[HSE12s] tetragonal SnLa2CaC (P4/mmm): DOS within ~0.4 eV of E_F = 0.182 states/eV per atom, maximum phonon frequency at Γ (simulation cell) = 436.6 1/cm
[HSE06] monoclinic Ga3Zr5HfN3 (Cm): DOS within ~0.4 eV of E_F = 0.308 states/eV per atom
[r²SCAN+SOC] tetragonal PtRhTi2 (P4/mmm): DOS within ~0.4 eV of E_F = 1.032 states/eV per atom
[GAM] tetragonal ScFe2CrN (P4/mmm): DOS within ~0.4 eV of E_F = 0.924 states/eV per atom, degree of spin polarisation around E_F = 3.48 %, maximum spin magnetic moment on a single atom = 2.524 μB
[LDA] monoclinic Al6InSb3As4 (C2/m), at 2 GPa: DOS within ~0.4 eV of E_F = 0.357 states/eV per atom
[rVV10] monoclinic HgSbP (Cm): DOS within ~0.4 eV of E_F = 0.182 states/eV per atom, maximum phonon frequency at Γ (simulation cell) = 324.3 1/cm
[HSEsol] AlB2-type ScB2 (P6/mmm): DOS within ~0.4 eV of E_F = 0.223 states/eV per atom
[PBEsol] orthorhombic ordered ZrNbAl0.5Ga0.5 (Cmcm): DOS within ~0.4 eV of E_F = 0.793 states/eV per atom, maximum phonon frequency at Γ (simulation cell) = 339.0 1/cm